DFT results

GeO8Si3 in No. 9
functional: rigid-ion Morse (force field)
E_mix (ref. SiO2 and GeO2, both C2/c): 7.569 meV per atom